Calculated properties

Task: estimate the DFT (r2SCAN) result for monoclinic BaNi$_{3}$As$_{2}$ (space group C2/m).
Answer: mean Ba Bader volume 26.3 Å3, mean Ni Bader volume 12.7 Å3 and mean As Bader volume 21.6 Å3

Task: estimate the DFT (r2SCAN) result for orthorhombic Sc$_{5}$GeSb$_{2}$ (space group Pnma).
Answer: mean Sc Bader volume 13.9 Å3, mean Ge Bader volume 33.7 Å3 and mean Sb Bader volume 37.6 Å3

Q: What does DFT (r2SCAN) give for tetragonal La$_{4}$AuIn$_{3}$ (space group P4/mmm)?
A: The mean La Bader volume is 25.4 Å3, the mean Au Bader volume is 30.9 Å3 and the mean In Bader volume is 35.4 Å3.

Task: estimate the DFT (r2SCAN) result for tetragonal SrPdPtIn$_{2}$ (space group P4/nmm).
Answer: mean Sr Bader volume 19.8 Å3, mean Pd Bader volume 24.2 Å3, mean Pt Bader volume 30.6 Å3 and mean In Bader volume 21.2 Å3

Task: estimate the DFT (r2SCAN) result for trigonal Zr$_{4}$CAs$_{2}$N (space group P-3m1).
Answer: mean Zr Bader volume 13.1 Å3, mean C Bader volume 15.7 Å3, mean As Bader volume 23.9 Å3 and mean N Bader volume 13.7 Å3

Q: What does r2SCAN+rVV10 give for C9H10EuN3O9 (space group P-1)?
A: The mean Eu Bader volume is 14.5 Å3, the mean C Bader volume is 8.9 Å3, the mean O Bader volume is 16.8 Å3, the mean N Bader volume is 13.5 Å3 and the mean H Bader volume is 3.3 Å3.

Task: estimate the DFT (r2SCAN) result for LiCo5S8 (space group F-43m).
Answer: mean Li Bader volume 3.3 Å3, mean Co Bader volume 9.9 Å3 and mean S Bader volume 20.3 Å3

Task: estimate the DFT (r2SCAN) result for orthorhombic Li$_{2}$GeO$_{3}$ (space group Cmc2$_{1}$).
Answer: mean Li Bader volume 3.0 Å3, mean Ge Bader volume 7.9 Å3 and mean O Bader volume 16.4 Å3

Task: estimate the r2SCAN+rVV10 result for C24H20AsI (space group I-4).
Answer: mean C Bader volume 11.5 Å3, mean H Bader volume 6.3 Å3, mean As Bader volume 12.9 Å3 and mean I Bader volume 62.9 Å3

Q: What does DFT (r2SCAN) give for tetragonal LiMgGaF$_{6}$ (space group P4$_{2}$nm)?
A: The mean Li Bader volume is 2.9 Å3, the mean Mg Bader volume is 4.5 Å3, the mean Ga Bader volume is 6.5 Å3 and the mean F Bader volume is 13.4 Å3.

Task: estimate the r2SCAN+rVV10 result for monoclinic Tl$_{3}$NpSn$_{2}$S$_{6}$ (space group C2/m).
Answer: mean Tl Bader volume 29.8 Å3, mean Np Bader volume 19.2 Å3, mean Sn Bader volume 20.2 Å3 and mean S Bader volume 27.2 Å3

Task: estimate the DFT (r2SCAN) result for tetragonal V$_{5}$MnRu$_{4}$ (space group P4/mmm).
Answer: mean V Bader volume 9.7 Å3, mean Mn Bader volume 14.1 Å3 and mean Ru Bader volume 17.8 Å3

Q: What does r2SCAN+U give for Cu3ZnFe4O12 (space group Im-3)?
A: The mean Cu Bader volume is 8.8 Å3, the mean Zn Bader volume is 10.4 Å3, the mean Fe Bader volume is 7.1 Å3 and the mean O Bader volume is 10.8 Å3.

Q: What does r2SCAN+rVV10 give for Cs2NbCl5F (space group I4mm)?
A: The mean Cs Bader volume is 36.5 Å3, the mean Nb Bader volume is 11.7 Å3, the mean Cl Bader volume is 31.2 Å3 and the mean F Bader volume is 18.7 Å3.

Q: What does DFT (r2SCAN) give for Sc2AuGa3 (space group Pmm2)?
A: The mean Sc Bader volume is 11.7 Å3, the mean Au Bader volume is 25.0 Å3 and the mean Ga Bader volume is 19.7 Å3.

Task: estimate the DFT (r2SCAN) result for Ba6Au3Ge (space group P21/m).
Answer: mean Ba Bader volume 35.5 Å3, mean Au Bader volume 49.3 Å3 and mean Ge Bader volume 50.4 Å3

Task: estimate the r2SCAN+rVV10 result for monoclinic Ba$_{2}$CaYSe$_{4}$ (space group P2/m).
Answer: mean Ba Bader volume 27.8 Å3, mean Ca Bader volume 14.1 Å3, mean Y Bader volume 16.4 Å3 and mean Se Bader volume 37.4 Å3

Task: estimate the r2SCAN+rVV10 result for monoclinic Cs$_{5}$O$_{2}$ (space group C2/c).
Answer: mean Cs Bader volume 56.5 Å3 and mean O Bader volume 20.5 Å3

Q: What does DFT (r2SCAN) give for trigonal K$_{2}$Mg$_{2}$Si$_{2}$O$_{7}$ (space group P-31m)?
A: The mean K Bader volume is 15.5 Å3, the mean Mg Bader volume is 4.7 Å3, the mean Si Bader volume is 2.9 Å3 and the mean O Bader volume is 14.5 Å3.

Task: estimate the DFT (r2SCAN) result for tetragonal Ni$_{2}$ZnGa$_{2}$ (space group P4/mbm).
Answer: mean Ni Bader volume 12.7 Å3, mean Zn Bader volume 13.3 Å3 and mean Ga Bader volume 12.9 Å3

Q: What does DFT (r2SCAN) give for ZrCo6Zn5 (space group Cmmm)?
A: The mean Zr Bader volume is 12.6 Å3, the mean Co Bader volume is 13.1 Å3 and the mean Zn Bader volume is 12.2 Å3.

Q: What does r2SCAN+rVV10 give for monoclinic C$_{16}$H$_{8}$F$_{6}$O$_{2}$ (space group P2$_{1}$/c)?
A: The mean C Bader volume is 9.5 Å3, the mean H Bader volume is 5.1 Å3, the mean O Bader volume is 15.2 Å3 and the mean F Bader volume is 15.3 Å3.

Q: What does DFT (r2SCAN) give for orthorhombic MgMnHfSe$_{4}$ (space group Imma)?
A: The mean Mg Bader volume is 7.0 Å3, the mean Mn Bader volume is 12.6 Å3, the mean Hf Bader volume is 13.4 Å3 and the mean Se Bader volume is 34.8 Å3.

Task: estimate the DFT (r2SCAN) result for tetragonal V$_{5}$Fe$_{3}$ (space group P4/mmm).
Answer: mean V Bader volume 11.5 Å3 and mean Fe Bader volume 14.9 Å3

Q: What does r2SCAN+rVV10 give for KCdSnBr5 (space group C2/c)?
A: The mean K Bader volume is 23.6 Å3, the mean Cd Bader volume is 21.6 Å3, the mean Sn Bader volume is 23.8 Å3 and the mean Br Bader volume is 42.3 Å3.

Task: estimate the DFT (r2SCAN) result for monoclinic La$_{3}$Y$_{2}$Co$_{2}$ (space group C2/m).
Answer: mean La Bader volume 29.5 Å3, mean Y Bader volume 24.8 Å3 and mean Co Bader volume 29.4 Å3

Q: What does DFT (r2SCAN) give for cubic MgHfIrGa (space group F-43m)?
A: The mean Mg Bader volume is 5.2 Å3, the mean Hf Bader volume is 13.8 Å3, the mean Ir Bader volume is 28.5 Å3 and the mean Ga Bader volume is 19.2 Å3.

Q: What does r2SCAN+rVV10 give for monoclinic KScSn$_{2}$Br$_{8}$ (space group P2/m)?
A: The mean K Bader volume is 20.7 Å3, the mean Sc Bader volume is 10.5 Å3, the mean Sn Bader volume is 24.2 Å3 and the mean Br Bader volume is 39.5 Å3.

Q: What does DFT (r2SCAN) give for Rh4Zn2SnSi (space group P4/mmm)?
A: The mean Rh Bader volume is 16.2 Å3, the mean Zn Bader volume is 10.3 Å3, the mean Sn Bader volume is 15.1 Å3 and the mean Si Bader volume is 10.6 Å3.

Task: estimate the r2SCAN+U result for tetragonal Cs$_{2}$NpCl$_{4}$F$_{2}$ (space group I4/mmm).
Answer: mean Cs Bader volume 40.2 Å3, mean Np Bader volume 17.6 Å3, mean Cl Bader volume 35.6 Å3 and mean F Bader volume 20.8 Å3

Task: estimate the r2SCAN+rVV10 result for triclinic KAgHg$_{2}$Cl$_{8}$ (space group P-1).
Answer: mean K Bader volume 21.9 Å3, mean Ag Bader volume 15.9 Å3, mean Hg Bader volume 23.5 Å3 and mean Cl Bader volume 31.1 Å3

Task: estimate the DFT (r2SCAN) result for monoclinic Ba$_{2}$SrCu$_{3}$F$_{14}$ (space group C2/c).
Answer: mean Ba Bader volume 23.7 Å3, mean Sr Bader volume 15.8 Å3, mean Cu Bader volume 7.4 Å3 and mean F Bader volume 13.3 Å3